Calculated properties

a shorted capacitor of polar (Pca21) Hf0.5Zr0.5O2 (111) between Ru(0001) electrodes, 6 cation planes thick, ordered alloy, hcp Ru strained to fit the film, abrupt single-domain model, polarization counted from cubic fluorite, with 1/2 N added for each outermost cation at its top interface, polarized away from the top interface, planes counted from the interface that the polarization points away from by r²SCAN+rVV10 (remark: not checked against measurements) -> average Bader charge of the cations in cation plane 1 2.63 e, average Bader charge of the cations in cation plane 2 2.67 e, average Bader charge of the cations in cation plane 3 2.67 e, average Bader charge of the cations in cation plane 4 2.67 e, average Bader charge of the cations in cation plane 5 2.67 e, average Bader charge of the cations in cation plane 6 2.53 e